Calculated properties

We ran LDA on PdSe2 in P21/c (+2% biaxial strain in the (001) plane) and found that its theoretical band gap is 0.00 eV. In the lab, unstrained PdSe2 (distorted pyrite-type orthorhombic, Pbca) shows a band gap of 0.4 eV.
When Al<sub>4</sub>InPAs<sub>4</sub> in Cm is calculated with HSE06, the theoretical band gap is 2.02 eV.
When InGaAgLa in F-43m is calculated with HSE06, the theoretical band gap is 0.00 eV.
We ran rSCAN on GaPdRuZr in I-4m2 and found that its theoretical band gap is 0.00 eV.